First-principles data

originally bare monoclinic HfO2(-111) on which O has been replaced by 2 Cl at 0.8 per nm², recoil ejection of HfCl from the surface, E_kick = 19.6 eV away from the surface along its normal, on HfCl as a whole incl. bridging ligands, single run, 5 Hf-O, 1 Hf-Cl and 1 Cl-Hf anchoring bonds, Hf 1.77 Å below the topmost atom, 1.31 nm² cell, 0 K, fragment tracked as kicked atoms with attached ligands, dissociated ones removed / r2SCAN molecular dynamics (remark: may be off, as the trajectory didn't conserve energy well) / perpendicular kinetic energy of the ejecting fragment, t = 150.36 fs: 0.86 eV / perpendicular kinetic energy of the ejecting fragment, t = 199.95 fs: 1.47 eV / perpendicular kinetic energy of the ejecting fragment, t = 243.04 fs: 1.44 eV / perpendicular kinetic energy of the ejecting fragment, t = 290.26 fs: 0.94 eV / perpendicular kinetic energy of the ejecting fragment, t = 348.41 fs: 1.02 eV